First-principles data

With SevenNet-0 (machine-learned potential), we obtain for a silver-on-copper substitution in Al3Cu2La [P6/mmm] (1/18 substitution) a substitution energy of 0.23 eV.
With WC, we obtain for a lutetium-on-zirconium substitution in ZrScF6 [Fm-3m] (1/4 substitution) (remark: doubtful: it includes the strain energy of another functional's geometry) a substitution energy of -2.51 eV.
Calculations on an aluminum-on-cobalt substitution (6-fold site) in Co7Hf4Si6 [Im-3m] (1/14 substitution) with vdW-DF-cx (remark: doubtful: it includes the strain energy of another functional's geometry) yield a substitution energy of 2.27 eV.
With r2SCAN meta-GGA, we obtain for Li substituting for Pd (site 2 of 2) in D022 NbPd3 [I4/mmm] (1 in 27) a substitution energy of 0.75 eV.